Computed values

| formula | symmetry | method | interband ε2 (3 eV) | interband ε2 (5 eV) |
|---|---|---|---|---|
| MgCu3Zn3 | P63/m, hexagonal | DFT-r2SCAN | 17 | 4.1 |
| Li3Sn2 | P21/m, monoclinic | DFT-r2SCAN | 12 | 5.3 |